First-principles data

r²SCAN+D4 gives IrTe₆Br₃ (space group R3̄c) a D_calc of 6.34 g cm⁻³ and an energy relative to competing phases of -34 meV per atom.
a learned potential, at 300 K with vibrations, on a structure that the potential relaxed and DFT didn't predicts that Zr5Bi3P (space group P63/mcm) has a vibrationally corrected equilibrium volume at 300 K (machine learning interatomic potential) of 21.75 Å³ per atom.